Calculated properties

- Ba2Bi2O5 (P21/c), at 4.5 GPa: DFT (r2SCAN) longest distance from O to its first shell of neighbours 2.253 Å, change in volume -7.423 %
- In3Al3P4As2 (P3m1), +2% biaxial strain in the (0001) plane: PET-OMat-S (machine-learned potential) energy relative to the unstrained cell 8.235 meV/atom, mean in-plane stress, positive in tension 2.615 GPa
- NiRu3Co2 (Amm2): DFT (r2SCAN) lattice constant a 4.149 Å, lattice constant b 2.629 Å, lattice constant c 13.50 Å, density 10.82 g/cm³, mean distance to the nearest neighbour 2.554 Å, shortest distance from Ru to its first shell of neighbours 2.550 Å
- Pd4Co5Ni (P-6m2): MACE-MPA-0 (machine-learned potential) shear modulus (Hill average) 66.93 GPa, Young's modulus (Hill average) 178.5 GPa, elastic constant C11 285.6 GPa, elastic constant C12 148.9 GPa, elastic constant C13 107.7 GPa, elastic constant C33 306.8 GPa
- Na3CrCl6 (P-31c): DFT (r2SCAN) net magnetic moment 0.30 μB per atom
- La4RhAg3 (Pmm2): hybrid DFT (HSE06) (remark: without LO-TO splitting) highest zone-center phonon frequency 139 cm⁻¹
- Ca2Ir2Al (Immm), +1.5% uniaxial strain along [001]: r²SCAN+rVV10 density of states within about 0.2 eV of the Fermi level 0.429 states/eV per atom
- AgAlS2 (P3m1), +1% uniaxial strain along [11-20]: hybrid DFT (HSE06) calculated smallest direct gap 2.962 eV, energy relative to the unstrained cell 0.583 meV/atom, uniaxial stress, positive in tension 1.024 GPa [measured: unstrained AgAlS2 (chalcopyrite, I-42d): band gap = 3.13 eV]
- CoPtCu3Al3 (P4mm), on the lattice of CoPtNi3Al3: DFT (PBEsol) elastic constant C13 203.2 GPa, elastic constant C33 222.8 GPa, elastic constant C44 146.3 GPa, largest spin moment on one atom 0.379 μB, Poisson's ratio (Hill average) 0.353, longitudinal speed of sound in a polycrystal 5.749 km/s
- Fe5Co3PtNi (P4mm), -1.5% uniaxial strain along [110], other dimensions held: DFT (PBEsol) mean distance to the nearest neighbour 2.420 Å, shortest distance from Pt to its first shell of neighbours 2.638 Å, longest distance from Pt to its first shell of neighbours 2.667 Å
- Hg3WN4 (I-42m), +2% uniaxial strain along [001]: DFT (r2SCAN) (remark: doubtful: the gap is so narrow that the bands may be crossed or inverted) calculated band gap 0.03 eV
- TaCo4Au (F-43m), no spin: DFT (PBEsol) calculated band gap 0.00 eV